DFT results

When the reaction PF* → F* + P* on Si-terminated hexagonal MoSi2(10-11) is calculated with rev-vdW-DF2, the d_TS(F-P), breaking bond is 1.83 Å, the TS imaginary mode frequency with a frozen slab (absolute value) is 148 cm^-1, the Q_ads^TS (Bader, net) is -0.85 e and the ZPE correction to E_a,fwd is -0.03 eV.

When the surface reaction PF_ad → F_ad + P_ad on the mixed Ru–Si termination of RuSi(110) (structure type CsCl) is calculated with rev-vdW-DF2, the d_TS(F-P), breaking bond is 1.86 Å, the TS imaginary mode frequency with a frozen slab (absolute value) is 110 cm^-1, the Q_ads^TS (Bader, net) is -0.42 e and the ZPE correction to E_a,fwd is -0.04 eV.

We ran rev-vdW-DF2 on PF3(a) → PF2(a) + F(a) on the Si-terminated (111) face of CoSi2 and found that its d_TS(F-P), breaking bond is 1.92 Å, its TS imaginary mode frequency with a frozen slab (absolute value) is 256 cm^-1, its Q_ads^TS (Bader, net) is -0.55 e and its ZPE correction to E_a,fwd is -0.04 eV.